DFT results

C14H20O5 in P21
functional: r2SCAN+rVV10
mean Bader charge (C): 0.24 e
mean Bader charge (H): 0.13 e
mean Bader charge (O): -1.17 e